Computed values

Compound & Case & Functional & Remark & ΔBE(Mg 2p) vs. defect-free bulk [eV] & Mg 2p initial-state CLS vs. defect-free bulk [eV] & Screening contribution to the Mg 2p binding-energy shift with respect to the pristine crystal [eV] \\
\hline
MgO & B substitutional on Mg, charge +1, atom: Mg with 6 O at 2.00 to 2.17 Å and 1 B at 2.44 Å, 2.4 Å from the defect & r2SCAN ΔSCF & such values missed their lab check, which had only other elements; the frozen core may make Mg's shifts 10 to 20% too large & 0.78 & 0.80 & -0.02 \\